{"compound": "PdNi3B2", "space_group": "Fmm2", "method": "GGA-PBEsol", "density of states within about 0.2 eV of the Fermi energy [states/eV per atom]": 0.575, "Hill shear modulus [GPa]": 83.20, "VRH-averaged elastic modulus E [GPa]": 226.0, "Poisson's ratio (Voigt–Reuss–Hill average)": 0.358, "longitudinal wave velocity of the polycrystalline aggregate [km/s]": 6.452, "speed of sound (shear waves, polycrystal) [km/s]": 3.032}
{"compound": "beta-tungsten", "system": "titanium at a substitutional site (14-fold site), 12.5% Ti doping", "method": "r²SCAN", "density of states within about 0.4 eV of the Fermi energy [states/eV per atom]": 0.629}
{"compound": "Ga6PAs3Sb2", "space_group": "C2", "system": "substitutional cadmium on the gallium site (next to 2 As, 1 P and 1 Sb), on 1 of 24 sublattice sites", "method": "r²SCAN", "computed max. energy gap near EF [eV]": 0.520, "computed energy gap between occupied and unoccupied states [eV]": 0.000}
{"compound": "Pb2SnS2Se", "space_group": "P-3m1", "method": "r²SCAN", "average volume per atom [Å3/atom]": 27}
{"compound": "ZrNb2CN2", "space_group": "P-3m1", "system": "(10-10) facet, 10.9 Å thick", "method": "TM", "density of states within about 0.2 eV of the Fermi energy [states/eV per atom]": 0.366}
{"compound": "ScPd6Ge2", "space_group": "P-62m", "method": "SCAN+rVV10", "density of states within about 0.4 eV of the Fermi energy [states/eV per atom]": 0.300}
{"compound": "VMoN2", "space_group": "P-6m2", "system": "(11-20) surface, 7.0 Å film", "method": "r²SCAN", "computed electronic band gap [eV]": 0.0}
{"compound": "ordered MgGe0.5Si0.5O3", "space_group": "Cc", "method": "revTPSS", "electron band mass [m0]": 0.40}
{"compound": "Zr2Ta6Rh", "space_group": "Immm", "method": "HSE", "formation energy per atom [eV atom⁻¹]": -0.1}
{"compound": "IrBiSe", "space_group": "P213", "system": "(001) surface, 12.6 Å film", "method": "r2SCAN+D3(BJ)-ATM", "surface formation energy [J m-2]": 1.2}
{"compound": "Mg2LaPd2", "space_group": "I4/mmm", "system": "(100) surface, 4.1 Å film", "method": "r2SCAN+SOC", "electron work function [eV]": 3.4}
{"compound": "KICl2", "space_group": "C2/c", "system": "neutral K interstitial, 32-atom cell", "method": "WC", "total magnetic moment per cell [Bohr magnetons]": 1, "maximum atom-resolved spin moment [Bohr magnetons]": 0.258}
{"compound": "Sr3BSbO3", "space_group": "P6_3/mmc", "system": "substitutional tin on the antimony site, on 1 of 6 sublattice sites", "method": "HSE", "remark": "doubtful: it includes the strain energy of another functional's geometry", "substitutional energy [eV]": 2.3}
{"compound": "La2Ni2O5", "space_group": "P42/m", "method": "GGA-PBEsol", "Hill shear modulus [GPa]": 62.35, "VRH-averaged elastic modulus E [GPa]": 163.9, "elastic tensor component C11 [GPa]": 224.4, "elastic tensor component C12 [GPa]": 111.0, "elastic tensor component C13 [GPa]": 89.21, "elastic tensor component C33 [GPa]": 302.4}
{"compound": "TiAl3-type VPd3", "system": "substitutional silver on the palladium site (site 1 of 2), on 1 of 24 sublattice sites", "method": "HSE12s", "remark": "doubtful", "total magnetic moment per cell [Bohr magnetons]": 17.95}
{"compound": "Ba2MgZn3Si4", "space_group": "P-4m2", "method": "PET-OMAD-S (machine-learned potential)", "compression modulus [GPa]": 60}
{"compound": "KTbS2", "space_group": "R-3m", "system": "substitutional cerium on the terbium site, on 1 of 7 sublattice sites", "method": "GGA-PBEsol", "remark": "doubtful", "computed max. energy gap near EF [eV]": 1.190, "computed energy gap between occupied and unoccupied states [eV]": 0.033}
{"compound": "Y2Pd2Al", "space_group": "P4/mbm", "system": "neutral Pd vacancy, 30-atom cell, from the pure elements", "method": "r2SCAN+SOC", "remark": "doubtful: it includes the strain energy of another functional's geometry", "energy of formation [eV]": 1.6}
{"compound": "MnCoSe2", "space_group": "P-4m2", "method": "rVV10", "remark": "doubtful", "computed electronic band gap [eV]": 0.0}
{"compound": "Sr2CuF6", "space_group": "Cmce", "method": "r²SCAN", "maximum atom-resolved spin moment [Bohr magnetons]": 0.771}
{"compound": "SrRhCoSi2", "space_group": "I-4m2", "system": "neutral Co vacancy, 25-atom cell", "method": "DFT-LDA", "density of states within about 0.4 eV of the Fermi energy [states/eV per atom]": 0.454}
{"compound": "Ba2CaMgN8", "space_group": "C2", "method": "GGA-PBEsol", "average volume per atom [Å3/atom]": 15}
{"compound": "SrPt3Si2", "space_group": "P6_3/mmc", "system": "(10-10) facet, 7.2 Å thick", "method": "HSE", "density of states within about 0.2 eV of the Fermi energy [states/eV per atom]": 0.316}
{"compound": "Na2CaBr4", "space_group": "C2/m", "method": "r2SCANh", "computed electronic band gap [eV]": 5.6}
{"compound": "Fr2LiInCl6", "space_group": "Fm-3m", "method": "GGA-PBEsol", "computed max. energy gap near EF [eV]": 2.833, "computed energy gap between occupied and unoccupied states [eV]": 2.833}
{"compound": "KHBr2", "space_group": "I4/mcm", "system": "(100) surface, 14.5 Å film", "method": "r²SCAN", "surface formation energy [J m-2]": 0.1}
{"compound": "Nb5W3", "space_group": "P4/mmm", "system": "(110) surface, 4.5 Å film", "method": "rev-vdW-DF2", "electron work function [eV]": 4.6}
{"compound": "ordered Hf0.5Zr0.5C", "space_group": "P-3m1", "system": "neutral zirconium vacancy (site 1 of 2), 36-atom cell, μi = μi(pure element)", "method": "HSE", "remark": "doubtful: it includes the strain energy of another functional's geometry", "energy of formation [eV]": 10.9}
{"compound": "Ba2CaBiO6", "space_group": "R-3", "system": "substitutional cadmium on the calcium site, on 1 of 4 sublattice sites", "method": "vdW-DF2", "density of states within about 0.4 eV of the Fermi energy [states/eV per atom]": 0.896}
{"compound": "Zr2TaFe", "space_group": "P4mm", "system": "(110) facet, 8.8 Å thick", "method": "DFT-LDA", "magnetic moment per atom [μB per atom]": 0.1}
{"compound": "TaPt2SeS4Te", "space_group": "Cm", "method": "r2SCAN+D3(BJ)", "mass per unit volume [g/cc]": 8.014, "⟨dNN⟩ [Å]": 2.426, "length of lattice vector a [Å]": 13.19, "unit cell dimension b [Å]": 3.532, "lattice parameter c [Å]": 8.336, "∠(a, c) of the conventional cell [degrees]": 104.9}
{"compound": "CaB2GeO6", "space_group": "R-3", "system": "substitutional chromium on the germanium site, on 1 of 4 sublattice sites", "method": "r²SCAN", "total magnetic moment per cell [Bohr magnetons]": 2, "maximum atom-resolved spin moment [Bohr magnetons]": 1.814}